Computed values

Task: estimate the HSE06 hybrid DFT result for the Ge_Al–H_i center in AlN (charge -1, spin 1/2, about Cs symmetry, nucleus: N with 3 Al at 1.85 to 1.89 Å and 1 Ge at 2.01 Å, 2.01 Å from the atom with the most spin, mean of 2 alike) (remark: this charge is never the stable one).
Answer: ¹⁴N HFC principal value Aii (lowest in magnitude) 34.7 MHz, ¹⁴N A-tensor eigenvalue of intermediate magnitude 35.0 MHz, largest-magnitude principal value of the ¹⁴N hyperfine tensor 48.9 MHz and part of the ¹⁴N hyperfine constant a_iso due to core-electron spin polarization -3.97 MHz

Q: What does r2SCAN on HSE06 geometries give for the point defect W_C in diamond (C) (charge 0, spin 1, about Td symmetry, nucleus: W with 12 C at 1.86 to 2.59 Å, part of the defect and with the most spin)?
A: The Voronoi atomic spin population ρ is 1.309 electrons.

Task: estimate the DFT (PBEsol) result for random substitution of aluminum by gallium in Al3Sc (Pm-3m, cubic) (25.0 defects per 100 lattice sites, i.e. 33% of the Al sublattice).
Answer: density of states at the Fermi level 0.36 states/(eV atom)

Q: What does ωB97M-V/SMD//B3LYP-D4 give for the second transition state in the aqueous cleavage of the Si-N bond of Si(NH2)2(OH)-NH2 (a cluster model of silicon nitride) by HF with HCl (3 further explicit waters, etchant at 1 mol/L, its parts already together, associative path; at this point: 2 H transfers)?
A: The Wiberg bond index of the Si–N bond to the leaving group is 0.44, the IAO atomic charge at the Si centre is 1.79 e and the net atomic charge of the leaving N from IAO population analysis is -0.78 e.

Task: estimate the PBEsol ΔSCF on r2SCAN+rVV10 geometries result for a C atom (in C11H24N3Zr; bonded to 3 H and N; one of 6 alike) of reacted ZrCp(NMe2)3 (turned into C11H24N3Zr (with H from the slab, on O)) on amorphous Al2O3 surface at a coverage of 7.2 OH per nm² (surface coverage 0.45 nm⁻²) (remark: its lab check passed, but had no case like this; one small patch, and a learned potential made the glass; the surface is metastable, as it has a lower form; other products may be lower).
Answer: C 1s binding energy (referenced to the vacuum level of the adsorbate-free surface, calibrated to one measured line) 290.73 eV

Q: What does LAK on r2SCAN geometries give for an O atom (bonded to 1 In and 2 Ga; 3.49 Å from the defect) at interstitial H (charge +1; as a hydroxyl; nearest metals Ga at 2.5 Å, In at 2.7 Å, In at 2.7 Å, Ga at 2.8 Å and In at 3.1 Å) in amorphous oxide of In and Ga in the atomic ratio 1:1 (remark: such values missed their lab check; a learned potential made the glass)?
A: The C_Q(¹⁷O) is 4.29 MHz.

Q: What does DD-PBE0 give for fluorine incorporated in place of oxygen in an amorphous oxide of In, Ga and Zn in the atomic ratio 1:2:1 (at the position of a host O atom formerly bound to Ga (1.82 Å), Ga (1.85 Å) and Ga (2.09 Å)) (remark: a learned potential made the glass; not checked against measurements; one site in one model)?
A: The Fermi level, counted upwards from the conduction band minimum, at which the ion takes two electrons and parts into a neutral O vacancy and a distant ion (charge +1) is -0.14 eV.

Q: What does HSE06 hybrid DFT give for the Ge_Y–N_O center in C-type O3Y2 (charge +3, spin 1/2, on the Y site with 6 O at a mean 2.28 Å, about C1 symmetry, nucleus: O with 1 Ge at 1.94 Å and 3 Y at 2.34 to 2.40 Å, 2.87 Å from the atom with the most spin)?
A: The p-orbital spin population in the atom's PAW sphere is 0.016 electrons.

Task: estimate the DD-PBE0 on HSE06 geometries result for the point defect Co_Ge in Ge (at the measured lattice, charge -2, spin 3/2, about Td symmetry, nucleus: Co with 4 Ge at 2.35 to 2.36 Å, part of the defect and with the most spin) (remark: not checked against measurements).
Answer: cobalt-59 electric quadrupole coupling constant eQV_zz/h 0.00 MHz

Task: estimate the HSE06 hybrid DFT result for the point defect Ta_i in ordered AlSb0.75As0.25 (P-43m, cubic) (chemically ordered alloy).
Answer: dNN(Ta–Al) at q = +2 2.81 angstrom

Task: estimate the transition-state theory with Eckart tunneling on ωB97M-V//ωB97X-D3(BJ) result for the gas-phase ligand-exchange reaction HfI4 + SiCl4 → HfClI3 + SiCl3I (remark: not checked against measurements).
Answer: base-10 logarithm of the limiting high-pressure rate constant k∞ in cm³ molecule⁻¹ s⁻¹ at 100 °C -29.7, base-10 logarithm of the limiting high-pressure rate constant k∞ in cm³ molecule⁻¹ s⁻¹ at 200 °C -26.6, base-10 logarithm of the limiting high-pressure rate constant k∞ in cm³ molecule⁻¹ s⁻¹ at 300 °C -24.4 and base-10 logarithm of the limiting high-pressure rate constant k∞ in cm³ molecule⁻¹ s⁻¹ at 400 °C -22.9

Q: What does r2SCAN meta-GGA give for the point defect N_B in h-BN (overall spin moment 1 μB when the defect charge is +1, 0 μB when it is 0) (remark: such values missed their lab check)?
A: The Franck–Condon shift dFC in charge state +1, from the geometry of charge state 0 is 0.96 eV, the Huang–Rhys factor S for relaxation in charge state +1 from the geometry of charge state 0 is 33, the ħω_eff, charge state q = +1, along the +1/0 configuration coordinate is 26 meV, the Franck–Condon shift dFC in charge state 0, from the geometry of charge state +1 is 0.94 eV, the Huang–Rhys factor S for relaxation in charge state 0 from the geometry of charge state +1 is 13 and the ħω_eff, charge state q = 0, along the +1/0 configuration coordinate is 68 meV.

Task: estimate the RPBE//rev-vdW-DF2 result for SiH2I2 on Si-terminated Mo3Si(110) with 8.9 preadsorbed Si atoms per nm² (lateral cell area: 1.35 nm²) (remark: the same calculation in rev-vdW-DF2 missed its lab check on clean surfaces; an adsorbed state may be short-lived; it may split as it lands; it binds differently on the clean surface).
Answer: change in E_ads with respect to the pristine surface (positive = less strongly bound) 1.17 eV

Q: What does optB88-vdW//rev-vdW-DF2 give for the splitting of surface-bound CH3CH2I into surface-bound C2H5 and I on the ruthenium (0001) surface already carrying 1.9 cyclopentadienyl ligands per square nanometer (lateral cell area: 1.59 nm²) (remark: the same calculation in rev-vdW-DF2 missed its lab check on clean surfaces' barriers; any barrier to entering the layer is left out; further bonds break past the saddle)?
A: The transition-state energy referenced to the vapour-phase reactant is -1.15 eV.

Q: What does HSE06 hybrid DFT give for the Se_Si–H_i center in Si (ground-state configuration in each charge state)?
A: The P_min (q = 0), lowest principal value of the elastic dipole tensor Pij (P > 0 for expansion) is 4.8 eV, the median of the three elastic dipole tensor eigenvalues for the defect with charge 0 (positive when the crystal tends to expand) is 4.8 eV and the elastic dipole tensor, max. principal value (q = 0, > 0 for expansion) is 5.1 eV.

Task: estimate the LAK on r2SCAN geometries result for an O atom (bonded to 2 In and 1 Ga; 2.92 Å from the defect) at an O vacancy (charge +2; the missing O was bonded to 1 In and 2 Ga; nearest metals Ga at 2.1 Å, Ga at 2.4 Å, Ga at 2.8 Å, In at 3.2 Å and Ga at 3.4 Å) in amorphous oxide of In and Ga in the atomic ratio 1:2 (remark: such values missed their lab check; a learned potential made the glass; includes a lasting rearrangement of the glass).
Answer: C_Q(¹⁷O) 4.82 MHz